Computed values

- GaAs (F-43m) with Mg on 1.56% of the Ga sites (3.4×10²⁰ cm⁻³), periodic array of neutral dopants, at the undoped r2SCAN lattice: r2SCAN meta-GGA (remark: not checked against measurements) change from spin-orbit coupling in the Fermi level's depth in the band (undoped host with as many holes in rigid bands) 0.086 eV
- amorphous SiO2 with 4.1 OH per nm², (tert-butylimido)tris(dimethylamido)tantalum adsorbed, 1.45 nm² cell: optB88-vdW//r2SCAN+rVV10 (remark: not checked against measurements; one patch of a glass that a learned potential made; the slab has a lower form) molecular adsorption energy (negative if bound) -1.71 eV
- single gas-phase pair of neutral Ca and Se atoms, lowest-energy electronic solution found, classical scattering integral over the repulsive part of the pair potential, energy as E_CM: scalar-relativistic CCSD(T) (remark: not checked against measurements; less sure, as one determinant describes the pair poorly) momentum-transfer cross section (at 100 eV) 4.07 Å², momentum-transfer cross section (at 300 eV) 2.39 Å², momentum-transfer cross section (at 1000 eV) 1.16 Å²
- CH3C(CH)OH adsorbate on Mo(110): rev-vdW-DF2 (remark: this method missed its lab check) formation energy (against CH4(g), H2O(g) and H2(g)) 1.59 eV
- gas-phase dissociation GeCpMe3 → GeCpMe2 + CH3: ωB97M-V//ωB97X-D3(BJ) (remark: not checked against measurements) bond dissociation energy at 0 K 3.41 eV
- N_O in low-density a-InGaZnO4 (4.75 g/cm³), in place of an O atom that had three In nearest neighbors at 2.11, 2.14 and 2.26 Å: HISS (remark: a learned potential made the glass; not checked against measurements, and a related check on crystals missed; one site in one model) reaction energy of filling the O vacancy (negative if favourable) (from ½N2, charge 0 when empty and -1 when filled, Fermi level at the conduction band minimum) 0.74 eV, reaction energy of filling the O vacancy (negative if favourable) (from ½N2, charge +2 when empty and -1 when filled, Fermi level at the conduction band minimum) -0.99 eV
- Cu2O(100) with 5.6 bridging OH per nm² (a model of copper's native oxide), carrying the product of O-H* + Ru(PhEt)(Et-chd) → O-Ru(PhEt)(Et-chd·H)*, H2 adsorbed, 1.43 nm² supercell: r2SCAN+rVV10 shortest distance from the molecule's H to the surface's Cu 3.07 Å, net Bader charge of the adsorbed molecule -0.01 e
- Si, complex of interstitial Cl and substitutional As (Cl_{i}–As_{Si}), most stable configuration of each charge state: DD-r2SCAN (remark: the pair may not be bound) lowest principal value of the elastic dipole (positive if it expands the crystal) (charge +2, Fermi level at the valence band top) 6.4 eV, middle principal value of the elastic dipole (positive if it expands the crystal) (charge +2, Fermi level at the valence band top) 8.2 eV, highest principal value of the elastic dipole (positive if it expands the crystal) (charge +2, Fermi level at the valence band top) 28.7 eV
- the gas-phase dissociative electron attachment e⁻ + SnHBr2 → SnHBr + Br⁻: ωB97M-V//ωB97X-D3(BJ) (remark: not checked against measurements) thermochemical threshold energy at 0 K -1.36 eV
- substitutional hydrogen on an oxygen site, H_O, in amorphous indium gallium zinc oxide (In:Ga:Zn = 1:3:2), site average: r2SCAN + transition-state theory (remark: a learned potential made the glass; not checked against measurements) log10 of the lowest-barrier hop's rate per second (charge +1, H moves among the metals, at 100 °C) -8.9, log10 of the lowest-barrier hop's rate per second (charge +1, H moves among the metals, at 250 °C) -2.5, log10 of the lowest-barrier hop's rate per second (charge +1, H moves among the metals, at 400 °C) 1.1
- an isolated pair of neutral Ar and Cs atoms, lowest electronic state found, relative to the separate atoms: scalar-relativistic Hartree-Fock (remark: not checked against measurements) interaction energy (2 Å apart) 9.320 eV, interaction energy (2.2 Å apart) 5.152 eV, interaction energy (2.4 Å apart) 2.818 eV, interaction energy (2.6 Å apart) 1.537 eV, interaction energy (2.8 Å apart) 0.847 eV, interaction energy (3 Å apart) 0.481 eV
- Y,Ta-codoped polar orthorhombic Hf0.5Zr0.5O2 (Pca2₁) with 3.12% Y and 3.12% Ta on the cation sites, stress-free, Hf15Zr15YTaO64 SQS supercell, one configuration: HSE06 on r2SCAN+rVV10 geometries (remark: not checked against measurements) theoretical band gap (counting any defect levels) 5.34 eV
- H/Al0.25Ga0.75N(0001), with the reaction site excluded from the H coverage, reaction NH2* + H* → NH3(g) (recombinative desorption) at two neighbouring top atoms (Ga-NH2 and Ga-H), three out of four top-layer atoms carry H, 1.04 nm² simulation cell: RPBE//r2SCAN+rVV10 (remark: r2SCAN+rVV10 missed its lab check on barriers; one random arrangement of the alloy; the surface rearranged as it relaxed) activation barrier 1.37 eV, reverse barrier (from the adsorbed products) 0.55 eV, overall barrier (largest rise from any state to a later one, desorption included) 2.08 eV
- wurtzite-structure GaN with 8.33% of its cation sites occupied by Lu, (0001) thin film under -3% biaxial strain, one quasirandom Ga44Lu4N48 supercell: r2SCAN meta-GGA (remark: not checked against measurements) electromechanical coupling kt² 0.5 %
- gas-phase ion-pair formation e⁻ + GeMe2(NH2) → GeMe(NH2)⁺ + CH3⁻ + e⁻: r2SCAN-D4//ωB97X-D3(BJ) (remark: not checked against measurements) thermochemical threshold energy at 0 K 9.63 eV
- ferroelectric LiNbO3 [R3c], Ta on Li's site: HSE06 hybrid DFT zero phonon line (hole capture at charge +3) 4.13 eV, relaxation energy (hole capture at charge +3) 0.62 eV, mean phonon energy (hole capture at charge +3) 92 meV, lower bound on the Huang Rhys factor (hole capture at charge +3) 6.8, classical barrier to nonradiative capture (hole capture at charge +3) 4.96 eV, emission peak if radiative (hole capture at charge +3) 3.51 eV
- elementary step CH3OH* + F* → CH3O* + HF* on Rh(111): r2SCAN+rVV10//rev-vdW-DF2 (remark: the same calculation in rev-vdW-DF2 missed its lab check; a lower minimum lies just before the saddle; the slab's lower magnetic state isn't used) activation barrier from the separately adsorbed reactants 0.19 eV
- reaction HCl* + O* → OH* + Cl* on Al-terminated γ-TiAl(110): RPBE//rev-vdW-DF2 activation barrier from the separately adsorbed reactants 0.15 eV
- Ge-O bond breaking by H2O2(aq), without O-O scission, in GeO2 modeled as a Ge(OH)3-OGeH3 cluster, 3 extra explicit H2O, [etchant] = 1 M, associative pathway: r2SCAN-D4/SMD//B3LYP-D4 (remark: this method missed its lab check) Gibbs energy of the product complex relative to the separated reactants (25 °C) 27.4 kJ/mol
- P21/c HfO2 with 12.5% of the cations replaced by Lu and 12.5% by Ta, stress-free, Hf24Lu4Ta4O64 SQS supercell, one configuration: r2SCAN meta-GGA (remark: not checked against measurements) shortest edge of the pseudocubic cell 5.118 Å, middle edge of the pseudocubic cell 5.191 Å, longest edge of the pseudocubic cell 5.296 Å
- bare Co(0001), surface Co atom (bonded to 9 Co, and to B of the adsorbate; level with the adsorbate-free surface's top heavy atom; one of 3 alike) beside reacted BCl3 (split into BCl (on Co) and 2 × Cl (on Co)), coverage 1.19 per nm²: r2SCAN+rVV10 (remark: other products may be lower) shortest bond length Co-Co 2.41 Å, longest bond length Co-Co 2.48 Å, bond length Co-B (to the adsorbate) 2.02 Å
- AlN (wurtzite, overall cation-site occupancy: Mg 12.5%, Zr 12.5%, adjacent basal planes filled with dopants in turn), unstrained Al36Mg6Zr6N48 supercell: r2SCAN+rVV10 (remark: this method missed its lab check) electromechanical coupling kt² 5.8 %
- single gas-phase pair of neutral V and W atoms, state: lowest found, energy reference: free atoms: scalar-relativistic PBE0 (remark: not checked against measurements) interaction energy (0.3 Å apart) 9471.8 eV, interaction energy (0.35 Å apart) 6312.0 eV, interaction energy (0.4 Å apart) 4297.9 eV, interaction energy (0.45 Å apart) 2992.9 eV, interaction energy (0.5 Å apart) 2138.5 eV, interaction energy (0.6 Å apart) 1160.6 eV
- the reaction Ni(EtCp)2* → Ni(cyclo[C(CHCH3)CHCHCHCH])(EtCp)* + H* on Ni(111): harmonic transition-state theory on r2SCAN+rVV10//rev-vdW-DF2 (remark: the same calculation in rev-vdW-DF2 missed its lab check on barriers) log10 of the forward rate constant in s⁻¹ (200 °C) 9.4, log10 of the forward rate constant in s⁻¹ (300 °C) 10.1, log10 of the forward rate constant in s⁻¹ (400 °C) 10.6, log10 of the reaction probability per collision from the gas (300 °C) 0.0